Computed values

When Zr-site Pt in amorphous Ni$_{50}$Zr$_{50}$ (averaged over sites) is calculated with r2SCAN (remark: this method missed its lab check; a learned potential made the glass; only 1 site gave a value; sites were chosen for an easy hop of the host's atom), the vacancy-hop activation energy relative to Zr self-diffusion (migration barrier difference minus binding energy) is 0.73 eV.